compound	symmetry	system	lab value	method	computed lowest direct band-gap energy E_dir [eV]
SiC	P-6m2	at 1 GPa	SiC (cubic, F-43m) at ambient pressure: smallest direct gap 6.0 eV (300 K)	HSE06 hybrid DFT	2.750